Computed values

In2NAs (R3m), (11-20) surface, 5.8 Å film | r²SCAN (remark: doubtful: it includes the strain energy of another functional's geometry) | surface energy σ: 0.55 J m⁻²